## Li2SeO4·H2O in P2_1
r²SCAN results
ferroelectric switching barrier (upper bound): 71.8 meV/atom
polar well depth ΔE per atom (upper bound): 54.2 meV/atom
nonpolar reference energy per atom above the polar state: 64.6 meV/atom

## CsAsF4 in P21
r²SCAN results
ferroelectric switching barrier (upper bound): 20.0 meV/atom
polar well depth ΔE per atom (upper bound): 9.9 meV/atom
nonpolar reference energy per atom above the polar state: 9.9 meV/atom